Compound  Space group  Method  Result
Sr3Zn6Sb5As  P31m  GGA-PBEsol  theoretical density 5.773 g/cc; average nearest-neighbor distance ⟨d_NN⟩ 2.735 Å; a-axis lattice constant 7.681 Å; c-axis length 7.538 Å; average nearest-neighbor distance around Sb (CN = 4) 2.707 Å; average nearest-neighbor distance around As (CN = 4) 2.556 Å
cubic Cd4STe3  P-43m  GGA-PBE  theoretical density 5.359 g/cc; average nearest-neighbor distance ⟨d_NN⟩ 2.711 Å; a-axis lattice constant 6.446 Å; average nearest-neighbor distance around Te (CN = 4) 2.850 Å; average nearest-neighbor distance around S (CN = 4) 2.627 Å